compound	symmetry	method	result
Ca2AlNbO6	R-3	at 0 K, the Pockels tensor	largest clamped electro-optic coefficient 0.00 pm/V; maximum clamped n³r/ε (ε along the applied field) 0.00 pm/V; n³r^S in the optimum orientation 0.0 pm/V
CsAu(OH)2	P1	at 0 K, r²SCAN	largest clamped electro-optic coefficient 4.15 pm/V; maximum n³r (clamped) 18.9 pm/V; maximum clamped electro-optic figure of merit n³r/ε (ε along the field) 3.55 pm/V
NaHSe	R3m	at 0 K, PBE	largest clamped electro-optic coefficient 4.05 pm/V; maximum n³r (clamped) 30.8 pm/V; maximum clamped n³r/ε (ε along the applied field) 3.72 pm/V
NaNbO2F2	Pc	at 0 K, r²SCAN	largest clamped electro-optic coefficient 55.44 pm/V; maximum n³r (clamped) 394.2 pm/V; maximum clamped n³r/ε (ε along the applied field) 17.53 pm/V
Ba2CdZnO4	Cm	at 0 K, r²SCAN	largest clamped electro-optic coefficient 6.59 pm/V; n³r^S in the optimum orientation 56.1 pm/V; maximum clamped n³r/ε (ε along the applied field) 2.50 pm/V
LiBeB2N3	Cm	at 0 K, PBE	largest clamped electro-optic coefficient 6.33 pm/V; maximum n³r (clamped) 55.1 pm/V; maximum clamped n³r/ε (ε along the applied field) 7.38 pm/V
LaTiNbO6	Pna2_1	at 0 K, LDA	largest clamped electro-optic coefficient 5.53 pm/V; maximum n³r (clamped) 95.4 pm/V; maximum clamped n³r/ε (ε along the applied field) 0.79 pm/V
GeTe	P6_3mc	at 0 K, r²SCAN	largest clamped electro-optic coefficient 7.76 pm/V; maximum n³r (clamped) 53.5 pm/V; maximum clamped n³r/ε (ε along the applied field) 14.65 pm/V